DFT results

formula & space group & case & theory & remark & static k value & experiment \\
\hline
SeS2 & No. 5 & +1% biaxial strain in the (010) plane & PBE+D3(BJ) & - & 10 & - \\
Al5GaAs6 & No. 156 & - & PBE & doubtful & 12 & - \\
ZnBeSe2 & No. 156 & - & PBE & - & 9 & - \\
3C-SiC & - & +3% uniaxial strain along [110], other dimensions held & PBEsol & - & 11 & unstrained SiC (3C, F-43m): static permittivity = 9.7 (300 K) \\
SbNbO4 & No. 14 & started as P21/c & r2SCAN & - & 30 & - \\
HgCd4S5 & No. 44 & - & PBEsol & doubtful & 12 & - \\
CuLiBr2 & No. 115 & +1.5% biaxial strain in the (001) plane, other dimensions held & PBE+D3(BJ) & - & 6 & - \\
Mg2PbSe3 & No. 164 & - & PBE & doubtful & 37 & - \\